Relaxed structures from a DFT study of the etch step (*O)2SiF2 + CF2(g) → (*O)SiF2-CF2-*O (CF2 inserting into the Si-O back bond; once the site has reacted with 1 HF) on amorphous SiO2 with 4.1 F per nm²

They can include metastable forms, forms that only their symmetry keeps from distorting, and reference structures, such as a clean host or a free molecule. Many lattices were held, and may come from another functional. Learned potentials proposed many of the starting structures, and made any amorphous part.

A slab (1 C, 9 F, 7 H, 54 O and 29 Si atoms), relaxed in r2SCAN+rVV10 with the first 34 atoms held:
100
Lattice="12.0481 0 0 -0.1842 12.0409 0 0 0 25" pbc="T T F"
H 6.495 8.504 6
H 1.397 2.37 6.221
H 5.891 4.253 6.189
H 11.44 11.547 6.235
O 0.269 11.591 6.618
O 0.771 2.226 6.933
O 8.161 3.645 7.092
H 10.633 4.226 7.212
Si 6.606 3.958 7.436
Si 6.571 8.685 7.449
Si 0.771 0.764 7.654
O 7.192 10.182 7.744
H 2.94 4.14 7.884
Si 9.444 3.98 8.027
O 5.941 2.668 8.148
O 7.549 7.546 8.092
O 5.076 8.57 8.086
O 2.237 0.405 8.21
O 6.488 5.182 8.481
O 9.145 0.083 8.704
O 11.695 0.874 8.784
O 9.067 5.368 8.81
O 3.884 10.753 8.875
O 9.703 2.679 8.951
Si 7.654 6.183 8.968
Si 7.948 10.878 9.001
Si 3.326 0.06 9.347
Si 10.2 1.178 9.301
Si 4.285 9.267 9.312
O 8.806 9.659 9.647
O 2.968 8.441 9.835
O 6.863 11.426 10.101
O 5.329 9.28 10.562
O 2.308 11.819 10.685
Si 2.963 4.265 9.352
O 2.974 5.863 9.498
Si 5.349 2.511 9.639
O 4.481 1.149 9.661
O 4.339 3.71 10.004
O 1.738 3.56 10.177
O 7.333 6.463 10.526
O 6.624 2.618 10.629
Si 2.861 7.022 10.588
O 10.252 1.034 10.905
Si 9.217 9.517 11.219
O 1.441 6.804 11.342
O 10.752 9.914 11.44
O 4.159 7.036 11.575
Si 1.286 3.244 11.717
Si 7.118 11.557 11.708
O 11.721 3.073 11.753
O 8.99 8.022 11.767
Si 7.554 2.548 11.95
O 9.058 3.151 11.872
Si 4.987 8.403 11.924
Si 10.388 2.2 12.034
Si 7.676 7.102 11.962
Si 2.024 0.265 12.142
O 8.269 10.502 12.09
O 7.775 0.971 12.216
O 2.011 1.885 12.246
O 0.33 11.783 12.287
O 6.423 7.976 12.527
O 1.678 4.53 12.646
Si 11.599 10.439 12.706
O 5.824 11.31 12.662
Si 1.209 6.077 12.777
O 4.023 9.234 12.913
O 8.014 5.963 13.047
O 0.567 9.242 13.096
O 6.771 3.249 13.172
O 11.722 6.126 13.334
O 2.748 11.573 13.266
F 4.217 3.323 13.356
O 10.433 1.513 13.483
O 2.008 7.053 13.82
O 10.652 10.918 13.934
Si 3.402 10.27 13.989
Si 5.518 2.867 14.105
Si 5.705 11.787 14.219
Si 1.262 8.426 14.322
O 5.514 1.289 14.374
Si 10.774 0.376 14.584
Si 8.435 5.83 14.589
F 8.787 4.332 14.901
Si 11.309 6.552 14.86
O 9.716 6.747 14.938
O 2.355 9.452 14.929
O 4.599 10.851 14.913
F 7.087 11.536 14.953
F 0.173 0.711 15.139
O 0.057 7.908 15.288
F 5.633 3.657 15.45
F 7.248 6.276 15.508
F 1.739 3.159 15.64
H 8.883 0.105 15.731
O 9.783 0.427 15.837
C 2.651 2.238 15.787
F 11.734 5.394 15.837
F 2.351 1.639 16.902

A slab (1 C, 9 F, 7 H, 54 O and 29 Si atoms), relaxed in r2SCAN+rVV10 with the first 34 atoms held:
100
Lattice="12.0481 0 0 -0.1842 12.0409 0 0 0 25" pbc="T T F"
H 6.495 8.504 6
H 1.397 2.37 6.221
H 5.891 4.253 6.189
H 11.44 11.547 6.235
O 0.269 11.591 6.618
O 0.771 2.226 6.933
O 8.161 3.645 7.092
H 10.633 4.226 7.212
Si 6.606 3.958 7.436
Si 6.571 8.685 7.449
Si 0.771 0.764 7.654
O 7.192 10.182 7.744
H 2.94 4.14 7.884
Si 9.444 3.98 8.027
O 5.941 2.668 8.148
O 7.549 7.546 8.092
O 5.076 8.57 8.086
O 2.237 0.405 8.21
O 6.488 5.182 8.481
O 9.145 0.083 8.704
O 11.695 0.874 8.784
O 9.067 5.368 8.81
O 3.884 10.753 8.875
O 9.703 2.679 8.951
Si 7.654 6.183 8.968
Si 7.948 10.878 9.001
Si 3.326 0.06 9.347
Si 10.2 1.178 9.301
Si 4.285 9.267 9.312
O 8.806 9.659 9.647
O 2.968 8.441 9.835
O 6.863 11.426 10.101
O 5.329 9.28 10.562
O 2.308 11.819 10.685
Si 2.973 4.269 9.351
O 2.993 5.868 9.494
Si 5.356 2.507 9.645
O 4.478 1.148 9.658
O 4.345 3.708 10.001
O 1.739 3.583 10.182
O 7.33 6.459 10.528
O 6.626 2.595 10.638
Si 2.867 7.022 10.587
O 10.26 1.04 10.904
Si 9.211 9.508 11.219
O 1.446 6.794 11.335
O 10.744 9.914 11.445
O 4.155 7.045 11.585
O 11.71 3.093 11.74
Si 1.273 3.257 11.712
Si 7.124 11.557 11.706
O 8.994 8.01 11.761
O 9.045 3.151 11.877
Si 4.991 8.409 11.926
Si 10.378 2.211 12.029
Si 7.538 2.537 11.979
Si 7.675 7.097 11.964
Si 2.014 0.273 12.133
O 8.252 10.479 12.094
O 7.809 0.955 12.213
O 1.994 1.893 12.239
O 0.326 11.785 12.282
O 6.426 7.982 12.527
O 1.669 4.53 12.666
Si 11.591 10.445 12.706
O 5.823 11.332 12.663
Si 1.209 6.084 12.776
O 4.032 9.257 12.911
F 4.313 3.335 13.139
O 8.003 5.969 13.065
O 0.57 9.253 13.092
O 6.766 3.191 13.207
O 11.723 6.144 13.332
O 2.747 11.604 13.271
O 10.454 1.527 13.48
O 2.013 7.065 13.814
O 10.652 10.929 13.936
Si 3.407 10.293 13.98
Si 5.457 2.909 14.165
Si 5.744 11.783 14.226
Si 1.268 8.44 14.315
O 5.625 1.298 14.446
Si 10.773 0.39 14.583
Si 8.423 5.871 14.61
Si 11.309 6.573 14.855
O 9.722 6.78 14.932
O 2.362 9.469 14.919
O 4.592 10.889 14.913
F 8.767 4.382 14.962
F 7.111 11.44 14.952
F 2.585 2.125 15.145
F 0.167 0.717 15.156
F 5.839 3.915 15.336
O 0.069 7.921 15.288
C 3.76 2.493 15.487
F 7.264 6.39 15.527
H 8.88 0.089 15.714
O 9.766 0.446 15.825
F 11.738 5.412 15.832
F 3.87 2.36 16.758

A slab (1 C, 9 F, 7 H, 54 O and 29 Si atoms), relaxed in r2SCAN+rVV10 with the first 34 atoms held:
100
Lattice="12.0481 0 0 -0.1842 12.0409 0 0 0 25" pbc="T T F"
H 6.495 8.504 6
H 1.397 2.37 6.221
H 5.891 4.253 6.189
H 11.44 11.547 6.235
O 0.269 11.591 6.618
O 0.771 2.226 6.933
O 8.161 3.645 7.092
H 10.633 4.226 7.212
Si 6.606 3.958 7.436
Si 6.571 8.685 7.449
Si 0.771 0.764 7.654
O 7.192 10.182 7.744
H 2.94 4.14 7.884
Si 9.444 3.98 8.027
O 5.941 2.668 8.148
O 7.549 7.546 8.092
O 5.076 8.57 8.086
O 2.237 0.405 8.21
O 6.488 5.182 8.481
O 9.145 0.083 8.704
O 11.695 0.874 8.784
O 9.067 5.368 8.81
O 3.884 10.753 8.875
O 9.703 2.679 8.951
Si 7.654 6.183 8.968
Si 7.948 10.878 9.001
Si 3.326 0.06 9.347
Si 10.2 1.178 9.301
Si 4.285 9.267 9.312
O 8.806 9.659 9.647
O 2.968 8.441 9.835
O 6.863 11.426 10.101
O 5.329 9.28 10.562
O 2.308 11.819 10.685
Si 2.953 4.265 9.349
O 2.956 5.864 9.491
Si 5.344 2.514 9.634
O 4.48 1.149 9.663
O 4.34 3.719 9.975
O 1.745 3.552 10.192
O 7.36 6.452 10.54
O 6.618 2.64 10.622
Si 2.86 7.019 10.586
O 10.23 1.005 10.903
Si 9.246 9.542 11.212
O 1.444 6.797 11.346
O 10.792 9.899 11.427
O 4.17 7.024 11.558
Si 1.29 3.222 11.728
Si 7.133 11.569 11.707
O 11.731 3.01 11.752
O 8.992 8.056 11.772
Si 7.546 2.58 11.942
O 9.072 3.128 11.867
Si 4.981 8.401 11.918
Si 10.387 2.16 12.039
Si 7.684 7.132 11.966
O 8.338 10.572 12.073
Si 2.039 0.254 12.153
O 7.694 1.002 12.248
O 2.049 1.879 12.265
O 0.342 11.779 12.296
O 6.422 7.999 12.513
F 4.297 3.944 12.741
O 1.628 4.517 12.663
Si 11.621 10.423 12.708
O 5.868 11.212 12.664
Si 1.191 6.073 12.778
O 3.997 9.206 12.906
O 6.822 3.42 13.114
O 8.01 6.054 13.123
O 0.586 9.227 13.112
O 11.704 6.151 13.333
O 2.749 11.536 13.271
O 10.407 1.475 13.489
Si 5.432 3.78 13.814
O 2.011 7.028 13.824
O 10.662 10.889 13.93
O 5.24 1.232 14.009
Si 3.395 10.234 13.998
Si 5.65 11.77 14.173
Si 1.274 8.402 14.338
Si 10.792 0.346 14.589
F 5.52 5.121 14.622
Si 8.297 6.172 14.704
C 4.999 2.274 14.872
Si 11.312 6.553 14.871
O 4.612 10.796 14.913
O 9.74 6.813 14.987
O 2.366 9.421 14.953
F 7.004 11.787 14.983
F 0.198 0.683 15.109
F 3.713 2.217 15.298
F 8.226 4.734 15.33
O 0.085 7.886 15.318
F 7.253 7.104 15.409
H 8.894 0.195 15.765
F 11.716 5.362 15.816
O 9.829 0.393 15.863
F 5.782 2.144 15.984

A slab (1 C, 9 F, 7 H, 54 O and 29 Si atoms), relaxed in r2SCAN+rVV10 with the first 34 atoms held:
100
Lattice="12.0481 0 0 -0.1842 12.0409 0 0 0 25" pbc="T T F"
H 6.495 8.504 6
H 1.397 2.37 6.221
H 5.891 4.253 6.189
H 11.44 11.547 6.235
O 0.269 11.591 6.618
O 0.771 2.226 6.933
O 8.161 3.645 7.092
H 10.633 4.226 7.212
Si 6.606 3.958 7.436
Si 6.571 8.685 7.449
Si 0.771 0.764 7.654
O 7.192 10.182 7.744
H 2.94 4.14 7.884
Si 9.444 3.98 8.027
O 5.941 2.668 8.148
O 7.549 7.546 8.092
O 5.076 8.57 8.086
O 2.237 0.405 8.21
O 6.488 5.182 8.481
O 9.145 0.083 8.704
O 11.695 0.874 8.784
O 9.067 5.368 8.81
O 3.884 10.753 8.875
O 9.703 2.679 8.951
Si 7.654 6.183 8.968
Si 7.948 10.878 9.001
Si 3.326 0.06 9.347
Si 10.2 1.178 9.301
Si 4.285 9.267 9.312
O 8.806 9.659 9.647
O 2.968 8.441 9.835
O 6.863 11.426 10.101
O 5.329 9.28 10.562
O 2.308 11.819 10.685
Si 2.963 4.264 9.352
O 2.973 5.862 9.499
Si 5.349 2.511 9.639
O 4.481 1.148 9.66
O 4.339 3.709 10.006
O 1.737 3.557 10.174
O 7.332 6.466 10.525
O 6.625 2.617 10.628
Si 2.861 7.022 10.588
O 10.252 1.037 10.905
Si 9.218 9.518 11.219
O 1.441 6.805 11.34
O 10.753 9.917 11.437
O 4.16 7.035 11.573
Si 1.287 3.243 11.715
Si 7.118 11.556 11.709
O 11.722 3.075 11.754
O 8.993 8.022 11.767
O 9.055 3.151 11.874
Si 4.988 8.402 11.924
Si 10.387 2.202 12.035
Si 7.551 2.546 11.951
Si 7.678 7.103 11.961
Si 2.027 0.265 12.143
O 8.269 10.501 12.09
O 7.776 0.969 12.216
O 2.014 1.886 12.246
O 0.333 11.784 12.289
O 6.424 7.975 12.527
O 1.686 4.531 12.639
Si 11.599 10.44 12.705
O 5.826 11.309 12.667
Si 1.211 6.076 12.774
O 4.022 9.233 12.912
O 8.016 5.959 13.04
O 0.566 9.242 13.094
O 6.762 3.244 13.171
O 11.724 6.119 13.333
O 2.753 11.574 13.267
F 4.21 3.277 13.448
O 10.434 1.515 13.484
O 2.008 7.054 13.818
O 10.652 10.919 13.932
Si 3.404 10.269 13.989
Si 5.547 2.844 14.146
Si 5.726 11.76 14.233
Si 1.26 8.426 14.32
O 5.574 1.268 14.421
Si 10.776 0.377 14.583
Si 8.455 5.793 14.573
F 8.847 4.295 14.836
Si 11.313 6.545 14.859
O 9.718 6.729 14.937
O 2.354 9.451 14.926
O 4.603 10.838 14.917
F 7.109 11.465 14.949
F 0.177 0.713 15.135
O 0.054 7.905 15.284
F 1.776 3.186 15.429
F 5.688 3.636 15.487
F 7.265 6.181 15.513
H 8.9 0.069 15.746
O 9.788 0.429 15.838
F 11.747 5.391 15.838
C 2.607 2.276 15.857
F 2.123 1.889 17

A slab (1 C, 9 F, 7 H, 54 O and 29 Si atoms), relaxed in r2SCAN+rVV10 with the first 34 atoms held:
100
Lattice="12.0481 0 0 -0.1842 12.0409 0 0 0 25" pbc="T T F"
H 6.495 8.504 6
H 1.397 2.37 6.221
H 5.891 4.253 6.189
H 11.44 11.547 6.235
O 0.269 11.591 6.618
O 0.771 2.226 6.933
O 8.161 3.645 7.092
H 10.633 4.226 7.212
Si 6.606 3.958 7.436
Si 6.571 8.685 7.449
Si 0.771 0.764 7.654
O 7.192 10.182 7.744
H 2.94 4.14 7.884
Si 9.444 3.98 8.027
O 5.941 2.668 8.148
O 7.549 7.546 8.092
O 5.076 8.57 8.086
O 2.237 0.405 8.21
O 6.488 5.182 8.481
O 9.145 0.083 8.704
O 11.695 0.874 8.784
O 9.067 5.368 8.81
O 3.884 10.753 8.875
O 9.703 2.679 8.951
Si 7.654 6.183 8.968
Si 7.948 10.878 9.001
Si 3.326 0.06 9.347
Si 10.2 1.178 9.301
Si 4.285 9.267 9.312
O 8.806 9.659 9.647
O 2.968 8.441 9.835
O 6.863 11.426 10.101
O 5.329 9.28 10.562
O 2.308 11.819 10.685
Si 2.947 4.266 9.353
O 2.976 5.864 9.5
Si 5.348 2.513 9.646
O 4.483 1.147 9.656
O 4.318 3.7 10.008
O 1.709 3.584 10.181
O 7.328 6.474 10.521
Si 2.864 7.024 10.588
O 6.595 2.642 10.669
O 10.262 1.054 10.905
Si 9.25 9.513 11.206
O 1.447 6.801 11.346
O 10.79 9.905 11.41
O 4.162 7.047 11.574
Si 1.266 3.251 11.722
Si 7.137 11.528 11.707
O 11.702 3.092 11.789
O 9.012 8.017 11.758
O 9.017 3.142 11.914
Si 4.995 8.413 11.927
Si 7.513 2.515 12
Si 7.691 7.111 11.95
Si 2.036 0.276 12.144
Si 10.363 2.204 12.053
O 8.314 10.498 12.077
O 7.797 0.942 12.173
O 2.02 1.901 12.233
O 0.343 11.794 12.3
O 6.431 7.968 12.529
O 1.702 4.531 12.659
Si 11.615 10.439 12.69
O 5.892 11.229 12.705
Si 1.218 6.08 12.781
O 4.036 9.238 12.924
O 8.032 5.95 13.015
O 0.591 9.243 13.074
O 6.697 3.132 13.25
O 11.733 6.123 13.34
O 2.771 11.593 13.262
O 10.426 1.492 13.487
F 4.935 5.462 13.668
O 2.019 7.055 13.828
O 10.647 10.887 13.908
Si 3.427 10.299 13.991
Si 1.278 8.445 14.312
Si 5.929 11.551 14.316
F 4.281 2.446 14.368
Si 8.537 5.717 14.515
Si 10.702 0.333 14.584
Si 5.87 2.65 14.577
O 6.265 1.043 14.654
F 9.03 4.238 14.687
C 5.093 4.662 14.655
Si 11.329 6.563 14.865
O 9.726 6.717 14.94
O 2.368 9.471 14.918
F 7.193 10.809 14.935
O 4.614 10.852 14.934
F 0.052 0.679 15.237
O 0.062 7.931 15.273
F 7.307 5.939 15.478
H 8.634 11.827 15.645
O 9.604 0.335 15.746
F 4.489 5.144 15.672
F 11.773 5.42 15.852
F 6.444 3.046 16.007

A slab (1 C, 9 F, 7 H, 54 O and 29 Si atoms), relaxed in r2SCAN+rVV10 with the first 34 atoms held:
100
Lattice="12.0481 0 0 -0.1842 12.0409 0 0 0 25" pbc="T T F"
H 6.495 8.504 6
H 1.397 2.37 6.221
H 5.891 4.253 6.189
H 11.44 11.547 6.235
O 0.269 11.591 6.618
O 0.771 2.226 6.933
O 8.161 3.645 7.092
H 10.633 4.226 7.212
Si 6.606 3.958 7.436
Si 6.571 8.685 7.449
Si 0.771 0.764 7.654
O 7.192 10.182 7.744
H 2.94 4.14 7.884
Si 9.444 3.98 8.027
O 5.941 2.668 8.148
O 7.549 7.546 8.092
O 5.076 8.57 8.086
O 2.237 0.405 8.21
O 6.488 5.182 8.481
O 9.145 0.083 8.704
O 11.695 0.874 8.784
O 9.067 5.368 8.81
O 3.884 10.753 8.875
O 9.703 2.679 8.951
Si 7.654 6.183 8.968
Si 7.948 10.878 9.001
Si 3.326 0.06 9.347
Si 10.2 1.178 9.301
Si 4.285 9.267 9.312
O 8.806 9.659 9.647
O 2.968 8.441 9.835
O 6.863 11.426 10.101
O 5.329 9.28 10.562
O 2.308 11.819 10.685
Si 2.971 4.268 9.352
O 2.992 5.867 9.497
Si 5.356 2.507 9.644
O 4.479 1.148 9.659
O 4.343 3.706 10.002
O 1.738 3.581 10.183
O 7.33 6.461 10.527
O 6.626 2.598 10.636
Si 2.867 7.022 10.588
O 10.259 1.039 10.904
Si 9.212 9.51 11.219
O 1.445 6.796 11.336
O 10.747 9.915 11.441
O 4.155 7.044 11.586
O 11.712 3.086 11.749
Si 1.276 3.256 11.715
Si 7.124 11.558 11.706
O 8.995 8.012 11.763
O 9.045 3.151 11.877
Si 4.991 8.408 11.926
Si 10.377 2.209 12.031
Si 7.538 2.539 11.978
Si 7.676 7.098 11.963
Si 2.018 0.274 12.135
O 8.255 10.482 12.093
O 7.806 0.957 12.212
O 2.003 1.894 12.242
O 0.328 11.788 12.284
O 6.426 7.98 12.527
O 1.669 4.531 12.666
Si 11.594 10.445 12.702
O 5.823 11.331 12.662
Si 1.208 6.085 12.775
O 4.035 9.254 12.914
O 8.006 5.967 13.059
O 0.573 9.254 13.088
O 6.762 3.196 13.203
F 4.306 3.349 13.195
O 11.722 6.146 13.329
O 2.749 11.601 13.27
O 10.443 1.522 13.482
O 2.011 7.064 13.816
O 10.652 10.924 13.932
Si 3.409 10.292 13.981
Si 5.472 2.904 14.182
Si 5.747 11.78 14.226
Si 1.268 8.441 14.314
O 5.631 1.294 14.448
Si 10.772 0.384 14.581
Si 8.428 5.861 14.603
F 8.784 4.372 14.946
Si 11.307 6.576 14.852
O 9.719 6.779 14.93
O 2.363 9.469 14.919
O 4.596 10.886 14.913
F 7.116 11.435 14.947
F 0.167 0.715 15.148
F 2.574 2.13 15.215
O 0.065 7.926 15.284
F 5.868 3.884 15.367
C 3.756 2.492 15.546
F 7.262 6.359 15.522
H 8.886 0.076 15.72
O 9.773 0.432 15.83
F 11.735 5.415 15.83
F 3.869 2.365 16.819

A slab (1 C, 9 F, 7 H, 54 O and 29 Si atoms), relaxed in r2SCAN+rVV10 with the first 34 atoms held:
100
Lattice="12.0481 0 0 -0.1842 12.0409 0 0 0 25" pbc="T T F"
H 6.495 8.504 6
H 1.397 2.37 6.221
H 5.891 4.253 6.189
H 11.44 11.547 6.235
O 0.269 11.591 6.618
O 0.771 2.226 6.933
O 8.161 3.645 7.092
H 10.633 4.226 7.212
Si 6.606 3.958 7.436
Si 6.571 8.685 7.449
Si 0.771 0.764 7.654
O 7.192 10.182 7.744
H 2.94 4.14 7.884
Si 9.444 3.98 8.027
O 5.941 2.668 8.148
O 7.549 7.546 8.092
O 5.076 8.57 8.086
O 2.237 0.405 8.21
O 6.488 5.182 8.481
O 9.145 0.083 8.704
O 11.695 0.874 8.784
O 9.067 5.368 8.81
O 3.884 10.753 8.875
O 9.703 2.679 8.951
Si 7.654 6.183 8.968
Si 7.948 10.878 9.001
Si 3.326 0.06 9.347
Si 10.2 1.178 9.301
Si 4.285 9.267 9.312
O 8.806 9.659 9.647
O 2.968 8.441 9.835
O 6.863 11.426 10.101
O 5.329 9.28 10.562
O 2.308 11.819 10.685
Si 2.957 4.267 9.35
O 2.967 5.865 9.493
Si 5.345 2.515 9.641
O 4.479 1.15 9.659
O 4.336 3.715 9.998
O 1.734 3.562 10.177
O 7.328 6.472 10.522
Si 2.861 7.021 10.586
O 6.604 2.626 10.652
O 10.259 1.033 10.904
Si 9.216 9.517 11.219
O 1.446 6.802 11.346
O 10.752 9.912 11.435
O 4.163 7.031 11.569
Si 1.283 3.245 11.716
Si 7.116 11.556 11.708
O 9.056 3.148 11.841
O 11.717 3.085 11.753
O 8.989 8.023 11.771
Si 4.986 8.4 11.922
Si 10.387 2.204 12.029
Si 7.557 2.547 11.956
Si 7.674 7.105 11.96
Si 2.023 0.263 12.142
O 8.268 10.502 12.09
O 7.772 0.968 12.217
O 1.996 1.881 12.242
O 0.332 11.776 12.289
O 6.421 7.974 12.53
O 1.689 4.527 12.648
Si 11.599 10.432 12.702
O 5.822 11.308 12.663
Si 1.217 6.074 12.78
O 4.014 9.23 12.905
O 8.008 5.952 13.027
O 0.567 9.234 13.088
F 4.252 3.143 13.213
O 6.812 3.242 13.213
O 11.732 6.12 13.339
O 2.754 11.577 13.267
O 10.428 1.511 13.476
O 2.012 7.053 13.825
O 10.653 10.912 13.93
Si 3.399 10.266 13.984
Si 5.526 2.823 14.082
Si 5.714 11.758 14.229
Si 1.261 8.426 14.319
O 5.52 1.257 14.42
F 9.278 4.224 14.481
Si 8.596 5.642 14.482
Si 10.772 0.374 14.572
Si 11.322 6.549 14.865
O 9.721 6.715 14.927
O 2.349 9.454 14.925
O 4.601 10.824 14.914
F 7.096 11.463 14.945
F 0.152 0.723 15.151
O 0.053 7.916 15.286
F 5.399 3.675 15.385
F 7.444 5.652 15.54
H 8.731 11.962 15.693
O 9.744 0.4 15.808
F 11.762 5.405 15.852
C 7.827 2.317 16.388
F 8.648 3.1 17.02
F 7.402 1.472 17.297

A slab (1 C, 9 F, 7 H, 54 O and 29 Si atoms), relaxed in r2SCAN+rVV10 with the first 34 atoms held:
100
Lattice="12.0481 0 0 -0.1842 12.0409 0 0 0 25" pbc="T T F"
H 6.495 8.504 6
H 1.397 2.37 6.221
H 5.891 4.253 6.189
H 11.44 11.547 6.235
O 0.269 11.591 6.618
O 0.771 2.226 6.933
O 8.161 3.645 7.092
H 10.633 4.226 7.212
Si 6.606 3.958 7.436
Si 6.571 8.685 7.449
Si 0.771 0.764 7.654
O 7.192 10.182 7.744
H 2.94 4.14 7.884
Si 9.444 3.98 8.027
O 5.941 2.668 8.148
O 7.549 7.546 8.092
O 5.076 8.57 8.086
O 2.237 0.405 8.21
O 6.488 5.182 8.481
O 9.145 0.083 8.704
O 11.695 0.874 8.784
O 9.067 5.368 8.81
O 3.884 10.753 8.875
O 9.703 2.679 8.951
Si 7.654 6.183 8.968
Si 7.948 10.878 9.001
Si 3.326 0.06 9.347
Si 10.2 1.178 9.301
Si 4.285 9.267 9.312
O 8.806 9.659 9.647
O 2.968 8.441 9.835
O 6.863 11.426 10.101
O 5.329 9.28 10.562
O 2.308 11.819 10.685
Si 2.958 4.264 9.352
O 2.968 5.863 9.491
Si 5.347 2.515 9.636
O 4.483 1.148 9.662
O 4.335 3.711 10.004
O 1.734 3.559 10.181
O 7.348 6.486 10.524
O 6.658 2.659 10.575
Si 2.867 7.018 10.586
O 10.249 1.035 10.905
Si 9.264 9.538 11.203
O 1.456 6.79 11.352
O 10.813 9.909 11.39
O 4.174 7.026 11.561
Si 1.292 3.236 11.724
Si 7.145 11.556 11.711
O 11.727 3.062 11.773
O 9.002 8.06 11.779
Si 7.548 2.567 11.909
O 9.06 3.146 11.88
Si 4.995 8.395 11.918
Si 10.389 2.19 12.044
Si 7.697 7.124 11.959
O 8.373 10.582 12.061
Si 2.058 0.265 12.156
O 7.707 0.997 12.203
O 2.029 1.886 12.254
O 0.37 11.774 12.33
O 6.433 7.982 12.528
F 4.827 2.326 12.733
O 1.707 4.515 12.656
Si 11.63 10.417 12.686
Si 1.23 6.062 12.787
O 5.952 11.187 12.759
O 4.016 9.226 12.894
O 8.056 5.974 13.021
O 6.791 3.366 13.124
O 0.588 9.21 13.067
O 11.742 6.102 13.344
O 2.809 11.591 13.274
O 10.425 1.478 13.478
C 5.545 3.139 13.621
F 4.875 4.313 13.666
O 2.024 7.04 13.833
O 10.652 10.859 13.901
Si 3.416 10.26 13.983
Si 1.27 8.416 14.313
Si 5.989 11.345 14.38
Si 8.525 5.712 14.528
Si 10.674 0.305 14.565
F 9.036 4.232 14.672
O 6.359 0.812 14.908
Si 11.329 6.536 14.868
O 9.731 6.702 14.95
O 2.347 9.459 14.913
F 7.223 10.536 14.952
O 4.623 10.732 14.952
F -0.006 0.666 15.27
Si 5.629 2.196 15.262
O 0.057 7.909 15.276
F 7.32 5.927 15.505
O 9.499 0.293 15.654
H 8.722 11.575 15.669
F 4.182 1.959 15.82
F 11.777 5.395 15.854
F 6.47 3.007 16.301

A slab (1 C, 9 F, 7 H, 54 O and 29 Si atoms), relaxed in r2SCAN+rVV10 with the first 34 atoms held:
100
Lattice="12.0481 0 0 -0.1842 12.0409 0 0 0 25" pbc="T T F"
H 6.495 8.504 6
H 1.397 2.37 6.221
H 5.891 4.253 6.189
H 11.44 11.547 6.235
O 0.269 11.591 6.618
O 0.771 2.226 6.933
O 8.161 3.645 7.092
H 10.633 4.226 7.212
Si 6.606 3.958 7.436
Si 6.571 8.685 7.449
Si 0.771 0.764 7.654
O 7.192 10.182 7.744
H 2.94 4.14 7.884
Si 9.444 3.98 8.027
O 5.941 2.668 8.148
O 7.549 7.546 8.092
O 5.076 8.57 8.086
O 2.237 0.405 8.21
O 6.488 5.182 8.481
O 9.145 0.083 8.704
O 11.695 0.874 8.784
O 9.067 5.368 8.81
O 3.884 10.753 8.875
O 9.703 2.679 8.951
Si 7.654 6.183 8.968
Si 7.948 10.878 9.001
Si 3.326 0.06 9.347
Si 10.2 1.178 9.301
Si 4.285 9.267 9.312
O 8.806 9.659 9.647
O 2.968 8.441 9.835
O 6.863 11.426 10.101
O 5.329 9.28 10.562
O 2.308 11.819 10.685
Si 2.939 4.271 9.352
O 2.974 5.868 9.5
Si 5.337 2.52 9.637
O 4.486 1.146 9.66
O 4.307 3.699 10.007
O 1.701 3.585 10.176
O 7.347 6.466 10.53
O 6.606 2.684 10.628
Si 2.862 7.025 10.593
O 10.252 1.046 10.906
Si 9.273 9.525 11.2
O 1.446 6.8 11.349
O 10.823 9.882 11.396
O 4.159 7.044 11.582
Si 1.271 3.253 11.72
Si 7.161 11.54 11.707
O 11.706 3.08 11.79
O 9.001 8.044 11.766
Si 7.528 2.555 11.943
O 9.038 3.154 11.894
Si 4.986 8.414 11.926
Si 10.369 2.2 12.047
Si 7.683 7.129 11.958
Si 2.04 0.276 12.146
O 8.393 10.573 12.056
O 7.732 0.982 12.165
O 2.015 1.899 12.225
O 0.349 11.784 12.294
O 6.428 8.001 12.516
O 1.697 4.529 12.655
Si 11.634 10.42 12.685
Si 1.224 6.08 12.789
O 5.974 11.163 12.753
O 4.028 9.257 12.911
O 8.006 6.011 13.075
O 0.607 9.23 13.079
O 6.741 3.223 13.188
O 11.738 6.127 13.347
O 2.777 11.606 13.274
O 10.387 1.496 13.492
F 4.36 2.381 13.798
O 2.033 7.054 13.826
O 10.665 10.875 13.902
Si 3.421 10.303 13.993
Si 1.292 8.434 14.322
Si 5.704 2.97 14.373
Si 6.086 11.158 14.382
Si 10.753 0.326 14.557
Si 8.351 6.031 14.644
F 7.142 10.089 14.822
O 6.82 0.543 14.934
Si 11.319 6.571 14.866
O 9.733 6.795 14.943
O 2.369 9.476 14.924
O 4.625 10.816 14.946
F 0.155 0.67 15.1
F 5.408 4.317 15.117
F 8.456 4.539 15.133
O 0.085 7.917 15.287
F 7.213 6.74 15.451
C 6.355 1.648 15.581
O 9.691 0.253 15.749
F 11.714 5.404 15.847
H 9.12 0.998 15.958
F 7.416 2.133 16.314
F 5.399 1.306 16.486
